1. Sn3Au8K2Ge (space group Fmm2, No. 42): PET-OMAD-S (machine-learned potential) (remark: doubtful: the cell and its end members may not have kept one structure) formation energy referenced to the I4/mcm phases of KAu4Sn2 and KAu4Ge2 3.129 meV/atom
2. SnAu4KGe (space group Ima2, No. 46): WC (remark: doubtful: it includes the strain energy of another functional's geometry) formation energy referenced to the I4/mcm phases of KAu4Sn2 and KAu4Ge2 3.715 meV/atom